compound  symmetry  case  theory  calculated bandgap energy [eV]
Ga3 In3 S1 Se2 Te3  P1  -  HISS  1.30
intermetallic Mg3Ca  Fm-3m  with the lattice vectors of Mg3La  HISS  0.00